Computed values

With ωB97M-V/SMD//B3LYP-D4, we obtain for neutral Si–N hydrolysis of Si(NH2)2(OH)-NHSiH3 (Si3N4 cluster model) in water (+6 explicit H2O, pure H2O, associative) (remark: this method missed its lab check) a G(fifth intermediate, adduct) − G(separated reactants) at 25 °C of 12.1 kJ mol⁻¹ and a product-complex free energy at 25 °C, referenced to the free reactants of -44.2 kJ mol⁻¹.